First-principles data

compound; symmetry; case; experimental value; functional; result
Ga2TeSe; P3m1; freestanding sheet, 1 ML; -; MACE-MPA-0+D3(BJ) (machine-learned potential); cleaving energy 0.4 J/m2
α-Ti; P63/mmc; Va(Ti)[0], pure-element reservoirs, 36-atom supercell; Ti (P63/mmc): vacancy formation energy = 1.27 eV; PET-OMat-S (machine-learned potential); ΔE_f 2.1 eV
GaInNSb (11-20) surface; P3m1; 3.9 Å thin film; -; PBEsol; EA 3.6 eV
InScN2 (010) surface; C2/m; 6.5 Å thin film; -; PBEsol; "mean nearest-neighbour (NN) spacing 2.117 angstrom; film thickness t from the outermost nuclear positions 4.947 angstrom; smallest interatomic separation 2.025 angstrom"